{"compound": "1T-NbS2", "space_group": "P-3m1, no. 164", "method": "DFT (r2SCAN)", "calculated VBM–CBM gap [eV]": 0.00, "lab value": "NbS2 (2H, P63/mmc): band gap = 0 eV (a metal, no gap)"}